First-principles data

NiAl (space group Pm-3m), under a constant hydrostatic tension of 2 GPa, in tension along [100], other stresses relaxed, stress and strain counted from the hydrostatic state
functional: r2SCAN
remark: past the first instability in r2SCAN
true stress at 40% elongation: 31.8 GPa
true stress at 42.5% elongation: 34.3 GPa
true stress at 45% elongation: 36.4 GPa
true stress at 47.5% elongation: 38.3 GPa
true stress at 50% elongation: 39.8 GPa
true stress at 52.5% elongation: 40.9 GPa

the reaction MoH2Cp2* + H* → MoHCp2* + H2* on Mo/Si-terminated tetragonal MoSi2(110)
functional: rev-vdW-DF2
transition-state Mo–H bond length for the bond being broken: 2.25 angstrom
H–H distance of the newly forming bond in the transition structure: 1.01 angstrom
rigid-slab imaginary frequency at the first-order saddle point, given as a positive number: 54 1/cm
net atomic Bader charges summed over the adsorbate in the transition state: -0.60 e
ZPE difference between transition state and initial state: 0.00 eV

2-atom Sb nanocluster on a single-layer 1T-PtSe2 nanosheet, lowest form found, unreacted with the surface
functional: HSE06+D3(BJ)//r2SCAN+rVV10
remark: the same calculation in r2SCAN+rVV10 missed its lab check; the intact adatom is only metastable
binding energy per atom relative to isolated adatoms (positive = bound): 1.09 eV
ΔE for detaching one adatom to infinite separation on the surface: 2.18 eV

amorphous In-Ga-Zn oxide (In:Ga:Zn = 4:1:1), O atom (bonded to 3 In and 1 Ga; 3.70 Å from the defect) at interstitial H (charge +1; as a hydroxyl; nearest metals In at 2.4 Å, In at 2.6 Å, In at 2.7 Å, Ga at 2.8 Å and Ga at 2.8 Å)
functional: r2SCAN
remark: not checked against measurements; a learned potential made the glass; includes a lasting rearrangement of the glass; without the cell's charged background, about 0.2 eV higher per unit of positive charge; with the core hole its sign may differ
O 1s binding energy shift in the initial-state approximation, relative to the O mean in the pristine film: 0.06 eV
O 1s binding energy shift in the initial-state approximation, relative to the same atom without the defect: -0.19 eV

Ge(111) terminated with one Br per outermost Ge atom, etch step (*Ge)3GeBr + H2O(g) → (*Ge)2GeBr(OH) + *GeH (H2O breaking the Ge-Ge back bond), 1.25 nm² cell
functional: HSE06-D3(BJ)//r2SCAN+rVV10 with a ωB97M-V cluster correction
remark: r2SCAN+rVV10 missed its lab check on barriers
activation energy from the adsorbed state: 2.88 eV
apparent activation barrier relative to the separated reactants: 2.75 eV
reverse activation energy: 1.36 eV
max_(i<j) (E_j − E_i) along the reaction path: 2.88 eV

SiH3SiH2 adsorbed on Ru/Si-terminated CsCl-type RuSi(110) precovered with 8.2 Si per nm², 0.97 nm² cell
functional: rev-vdW-DF2
remark: the surface itself rearranges; an adsorbed state may be short-lived
q_ads (Bader): 0.14 e
Δφ on adsorption: -0.16 eV
highest harmonic wavenumber of the adsorbate: 2152 1/cm

cubic diamond (C), carbon interstitial paired with a substitutional beryllium impurity, charge -1, spin 1/2, about C1 symmetry, nucleus: C with 4 C at 1.49 to 1.56 Å, 2.17 Å from the atom with the most spin
functional: r2SCAN on HSE06 geometries
remark: this charge is never the stable one; in a test radical the isotropic part was over 25% off the all-electron value
carbon-13 contact hyperfine coupling: 45.5 MHz
¹³C anisotropic hyperfine parameter b (A∥ = a + 2b): 4.27 MHz

SiH3N(CH3)2 adsorbed on an IrSi(011) slab (axes b < a < c), Si-terminated and precovered with 7.6 Si per nm², 1.57 nm² cell
functional: rev-vdW-DF2
smallest bond length between N of the adsorbate and Si of the surface: 2.02 angstrom
C–N bond distance in the adsorbate: 1.49 angstrom
N–Si bond distance in the adsorbate: 1.83 angstrom
r_max(Si–H), adsorbate-internal bonds: 1.50 angstrom

α-Ga2O3 (space group R-3c, no. 167), carbon at the oxygen position, charge -1, 1 unpaired electron, no free-carrier scattering, averaged over directions
functional: HSE06 (partly with r2SCAN force constants) + T-matrix and Boltzmann transport
remark: the same calculation in r2SCAN missed its lab check on dopants that give free carriers; the defect's scattering is probably a little low; leaves out scattering by the defect's spin or reorientation; the change in the bonds probably reaches beyond the atoms calculated
κ_L at 300 K with 1 × 10¹⁷ defects/cm³: 14.7 W/(m·K)
300 K lattice thermal conductivity at a defect density of 1E18 cm-3: 14.7 W/(m·K)
κ_lat(300 K) at a defect concentration of 1×10¹⁹ cm⁻³: 14.6 W/(m·K)
κ_L at 300 K with 1 × 10²⁰ defects/cm³: 13.9 W/(m·K)
κ_ph (T = 300 K, n_def = 1 × 10²¹ cm⁻³): 10.5 W/(m·K)

the reaction CH2C* → CHC* + H* on Al-terminated Al3Ti(110) precovered with 10.7 C per nm², 1.4 nm² cell
functional: rev-vdW-DF2
remark: this method missed its lab check on clean surfaces' barriers; the surface itself rearranges; the layer rearranges into a higher form than its reference, and a lower one may exist; the layer rearranges into a lower form than its reference; the layer has a lower arrangement that the search missed; counts from the reactant's rearranged layer; may include a further rebuilding of the surface
transition-state energy relative to the separately adsorbed products: 0.85 eV

SiHCl3 adsorbed on bare β-Si3N4(0001), coverage 0.67 per nm², intact
functional: HSE06-D3//r2SCAN+rVV10
remark: not checked against measurements; the surface is metastable, as it has a lower form; at best metastable, as a reacted form is lower in r2SCAN+rVV10
E_ad (negative values indicate attraction to the surface): -3.58 eV

H interstitial in 1:1:1 (In:Ga:Mg) amorphous In-Ga-Mg oxide, 154-atom sample no. 6
functional: HSE06 + transition-state theory with r2SCAN prefactors
remark: a learned potential made the glass; the activation energy is too high, to judge by measurements on In-Ga-Zn oxides
log10 D_eff [cm²/s] (T = 100 °C, E_F = CBM, trapping at q = -1): -19.0
log10 D_eff [cm²/s] (T = 200 °C, E_F = CBM, trapping at q = -1): -15.1
log10 D_eff [cm²/s] (T = 300 °C, E_F = CBM, trapping at q = -1): -12.6
log10 D_eff [cm²/s] (T = 400 °C, E_F = CBM, trapping at q = -1): -10.9